Calculated properties

1. Cu substituting for Ir at the IrAl(110)/Ta-terminated WC-type TaN(0001) coincidence interface, lowest-energy site, one solute atom per 1.14 nm², 9:16 surface unit cell match, twist angle 5.9°, TaN strain -0.4% and -4.2%: r²SCAN (remark: an idealized interface, with no sites tried inside the TaN) shortest Cu-Al distance from the solute 2.47 Å, shortest Cu-Ta distance from the solute 2.71 Å, shortest Cu-Ir distance from the solute 2.98 Å, atomic volume of the Cu solute (Voronoi) 14.0 Å³